Q: What does PET-OMAD-S (machine-learned potential) give for aluminum arsenate (No. 216)?
A: The GH is 28.79 GPa, the E_VRH is 79.12 GPa, the c11 is 124.5 GPa, the c12 is 95.20 GPa, the c44 is 45.18 GPa and the ν (Hill average) is 0.374.